* In3Zn3Pt2PdZr3 (Imm2), at 10 GPa: HSE06 hybrid DFT calculated energy gap 0.00 eV
* ZrPbO4 (Cmmm): HSE06 hybrid DFT calculated energy gap 2.43 eV
* BiYO4 (P2/c): DFT (PBEsol) calculated energy gap 0.70 eV
* SrO2 (Immm), on the lattice of CaO2: HISS calculated energy gap 5.61 eV
* Cd5SSeTe3 (R3m): DD-r2SCANH calculated energy gap 1.30 eV
* In2LaRbCl6 (R3), biaxially strained by -0.8% in the (10-10) plane: TASK calculated energy gap 4.20 eV
* ZnIn2Se4 (P-42m), +2% biaxial strain in the (001) plane: HSE06 hybrid DFT calculated energy gap 1.73 eV; vs measured: unstrained ZnIn2Se4 (phase not stated): band gap 1.82 eV (single crystal, photoelectric measurements)
* GaBP2 (P-4m2), +1% [001] uniaxial strain, lateral dimensions fixed: WC (remark: doubtful: the gap is so narrow that the bands may be crossed or inverted) calculated energy gap 0.14 eV
* Sc3AlO (Cmmm): TM calculated energy gap 0.00 eV
* Al3PAs2 (I4/mmm): DFT (PBEsol) calculated energy gap 0.00 eV
* A15 Mo3Sn (Pm-3n), -3% biaxial strain in the (001) plane: HSE06 hybrid DFT calculated energy gap 0.00 eV
* AlIn2Ga2N5 (R-3m), keeping the Sc2In2AlN5 lattice: DFT (PBEsol) calculated energy gap 0.52 eV
* AuWSe4 (P2/m), keeping the CrAuSe4 lattice: HSE06 hybrid DFT calculated energy gap 0.00 eV
* Cu2Cs2Cl2IBr (Amm2): HSE06 hybrid DFT calculated energy gap 3.30 eV
* KNdTe2 (R-3m): HSE06 hybrid DFT calculated energy gap 1.88 eV
* Mg3BeTe3S (Cm): B3LYP calculated energy gap 3.40 eV
* CuLaBaS2Se (Cmcm): r2SCAN meta-GGA calculated energy gap 1.55 eV
* TaTiWSi6 (Fmm2): HSE06 hybrid DFT calculated energy gap 0.00 eV
* CaSbO2Cl (P21/m), biaxially strained by +1% in the (001) plane: PBEsol+D3(BJ) calculated energy gap 3.15 eV
* YLa2Ag (P4/mmm): HSE06 hybrid DFT calculated energy gap 0.00 eV
* CdZn2Ti3 (Cmmm), keeping the Ti3Zn2Ga lattice: HSE06 hybrid DFT calculated energy gap 0.00 eV
* Zn2CaBaGe2 (P-3m1): AM05 calculated energy gap 0.00 eV
* AlLuY2O6 (R-3), keeping the La2LuAlO6 lattice: DD-r2SCANH calculated energy gap 6.90 eV
* PtRhLu (Imma): HSE06 hybrid DFT calculated energy gap 0.00 eV